Simulation summary

Hg$_2$CdZnS$_4$ (space group I$\bar{4}$, no. 82), carriers: both
functional: DFT-HSE06
HSE06 conduction-band effective mass in the light-mass direction: 0.14 m_0
HSE06 electron effective mass along the heaviest direction: 0.14 m_0
assured electron density-of-states effective mass (HSE06): 0.13 m_0
HSE06 Fermi surface complexity factor for electrons: 0.9
assured Fermi surface complexity factor for electrons from HSE06: 0.9
minimum vertical separation between the two lowest conduction bands near the CBM (HSE06): 2.71 eV

Ba$_8$Zr$_3$Sb$_4$O$_{24}$ (space group P$\bar{3}$m1, no. 164), carriers: electrons
functional: DFT-HSE06
HSE06 conduction-band effective mass in the light-mass direction: 0.52 m_0
assured electron density-of-states effective mass (HSE06): 2.11 m_0
HSE06 Fermi surface complexity factor for electrons: 4.4
assured Fermi surface complexity factor for electrons from HSE06: 4.4
minimum vertical separation between the two lowest conduction bands near the CBM (HSE06): 0.68 eV
HSE06 minimum same-k energy spacing from the lowest conduction band to the next near the conduction band minimum (up to 5 eV): 0.68 eV

In$_3$AsTe$_3$ (space group Cm, no. 8), carriers: both
functional: DFT-HSE06
HSE06 conduction-band effective mass in the light-mass direction: 0.08 m_0
HSE06 electron effective mass along the heaviest direction: 0.11 m_0
assured electron density-of-states effective mass (HSE06): 0.09 m_0
HSE06 Fermi surface complexity factor for electrons: 0.8
assured Fermi surface complexity factor for electrons from HSE06: 0.8
minimum vertical separation between the two lowest conduction bands near the CBM (HSE06): 0.92 eV

BiInO4 (space group P2/c), carriers: electrons
functional: DFT-HSE06
HSE06 conduction-band effective mass in the light-mass direction: 0.15 m_0
HSE06 electron effective mass along the heaviest direction: 0.19 m_0
assured electron density-of-states effective mass (HSE06): 0.16 m_0
HSE06 Fermi surface complexity factor for electrons: 1
assured Fermi surface complexity factor for electrons from HSE06: 1
HSE06 minimum same-k energy spacing from the lowest conduction band to the next near the conduction band minimum (up to 5 eV): 3.61 eV